Calculated properties

compound, symmetry, method, remark, result
monoclinic C5FeS5, No. 15, rVV10, -, lowest optical-branch frequency at the BZ center (negative for an imaginary mode) 31.16 cm-1
rhombohedral CaTl2Se2O8, No. 166, PBEsol, -, lowest optical-branch frequency at the BZ center (negative for an imaginary mode) -67.31 cm-1; mean electronic dielectric constant ε_∞ 3.933; direction-averaged n(0) 1.983; optical anisotropy Δn (n_e − n_o) 0.072
Sc3Au2Cu, P-3m1, MACE-MPA-0 (machine-learned potential), -, lowest optical-branch frequency at the BZ center (negative for an imaginary mode) 39.19 cm-1
Ti2InAl, P4/mmm, HSE06, -, lowest optical-branch frequency at the BZ center (negative for an imaginary mode) 118.9 cm-1
tetragonal Al5P2AsSb2, No. 119, PBEsol, -, lowest optical-branch frequency at the BZ center (negative for an imaginary mode) 50.74 cm-1
SrMgGa4, P-6m2, PBEsol, -, lowest optical-branch frequency at the BZ center (negative for an imaginary mode) 77.77 cm-1
tetragonal Rb5AgO2Te, No. 123, MACE-MPA-0 (machine-learned potential), -, lowest optical-branch frequency at the BZ center (negative for an imaginary mode) 40.78 cm-1
orthorhombic SrRuS3, No. 62, r2SCAN, doubtful, lowest optical-branch frequency at the BZ center (negative for an imaginary mode) -114.2 cm-1
cubic LiRhNiGa, No. 216, LDA, -, lowest optical-branch frequency at the BZ center (negative for an imaginary mode) 200.0 cm-1
hexagonal NbFeSb, No. 186, SevenNet-0 (machine-learned potential), -, lowest optical-branch frequency at the BZ center (negative for an imaginary mode) 79.37 cm-1
monoclinic SrH4O2Br2, No. 12, SG4, -, lowest optical-branch frequency at the BZ center (negative for an imaginary mode) 29.89 cm-1
tetragonal Pt4AuNi5, No. 123, EAM (force field), -, lowest optical-branch frequency at the BZ center (negative for an imaginary mode) 38.80 cm-1